Computed values

- surface-bound CH on the (211) facet of rhodium, 1.07 nm² cell: rev-vdW-DF2 work function (0.9 per nm²) 5.06 eV, mean Bader charge per adsorbate (0.9 per nm²) -0.39 e, work function (3.7 per nm²) 4.74 eV, mean Bader charge per adsorbate (3.7 per nm²) -0.38 e, work function (5.6 per nm²) 4.53 eV, mean Bader charge per adsorbate (5.6 per nm²) -0.39 e
- gas-phase ion-pair formation e⁻ + SnMeCl3 → SnMeCl2⁺ + Cl⁻ + e⁻: PBE0-D3(BJ)//ωB97X-D3(BJ) (remark: not checked against measurements) thermochemical threshold energy at 0 K 7.99 eV
- Ti-doped polar orthorhombic HfO2 (Pca2₁) with Ti on 12.5% of cation sites, (111) film at +2% biaxial strain, one quasi-random Hf28Ti4O64 cell, single domain, axis 1 the long one and 3 along the polarization as counted from fluorite: r2SCAN (remark: not checked against measurements) elastic constant C11 105 GPa, elastic constant C22 345 GPa, elastic constant C33 330 GPa, elastic constant C23 82 GPa, elastic constant C13 -21 GPa, elastic constant C12 28 GPa
- amorphous InGaZnO4 (cooled at 3 K/ps), O atom (bonded to 2 In and 1 Ga; 3.22 Å from the defect) at an O vacancy (charge 0; the missing O was bonded to 2 In and 1 Zn; nearest metals Zn at 1.6 Å, In at 1.9 Å, In at 1.9 Å, Ga at 3.3 Å and Zn at 3.6 Å): r2SCAN (remark: not checked against measurements; a learned potential made the glass; with the core hole its sign may differ) initial-state O 1s binding-energy shift (relative to its element's mean in the defect-free film) 0.05 eV, initial-state O 1s binding-energy shift (relative to the same atom without the defect) 0.02 eV